According to r²SCAN+U, Cr2TcAsO6 [P1] has a hole mass (at 19° from the normal to the ac plane) of 3.1 m_e, a hole mass (at 8° from [11−1]) of 6.4 m_e and a hole mass (at 15° from [101]) of 15 m_e.
According to r²SCAN, Ti4InAlC2 [P-6m2] has a mean Bader charge (Ti) of 1.46 e, a mean Bader charge (In) of -0.83 e, a mean Bader charge (Al) of -0.83 e and a mean Bader charge (C) of -2.10 e.
According to r²SCAN, Y3RhPd2In2Sn [Amm2] has a bulk modulus of 100 GPa.
At the r²SCAN level, Ni3Pd2AuSe8 [R3m] shows a site moments (Ni) of 0.48 μB.
At the r²SCAN level, Zr2Sb [Pnma] shows a states at Fermi level with spin-orbit coupling of 0.72 per eV per atom.
At the r²SCAN level, Ba2MgGa3 [Cm] shows a mean Bader charge (Ba) of 1.09 e, a mean Bader charge (Mg) of 1.15 e and a mean Bader charge (Ga) of -1.11 e.
At the r²SCAN level, YRu2GeP [I4mm] shows a reflectance (450 nm) of 38 %, a reflectance (550 nm) of 44 %, a reflectance (633 nm) of 44 % and a reflectance (650 nm) of 44 %.
At the r²SCAN level, InNbF6 [R-3m] shows a mean Bader charge (In) of 0.99 e, a mean Bader charge (Nb) of 3.14 e and a mean Bader charge (F) of -0.69 e.